Simulation summary

r²SCAN gives cubic AlZr₃O (Pm3̄m) a mass of Mg taken up in step 1 relative to initial sample mass of 1.9 %.